Simulation summary

clean Cu(111), reaction MoCl5 → MoCl4* + Cl*, 0.88 nm² periodic slab model by rev-vdW-DF2//r²SCAN+rVV10 (remark: not checked against measurements) -> reaction energy to the adsorbed products, relative to the separated reactants -2.82 eV